Simulation summary

Task: estimate the r²SCAN result for Bi5Ba4Te3 [P4/mmm].
Answer: mean atomic volume 38.1 Å3/atom

Q: What does r²SCAN give for ZrSc2O5 [P-1]?
A: The formation enthalpy is -3.79 eV/atom.

Q: What does an optimally tuned hybrid (PBE-based) give for BiH3F6 [Pm-3]?
A: The tuned short-range Fock exchange fraction α is 41.4 % and the ⟨r²⟩ − ⟨r⟩² of the Wannier function used for tuning is 0.54 Å².

Q: What does G0W0@r2SCAN give for ZrSrO3 [R-3c]?
A: The lowest direct QP gap from one-shot GW starting from r2SCAN is 6.00 eV and the r2SCAN-based G0W0 direct–fundamental gap difference is 0.13 eV.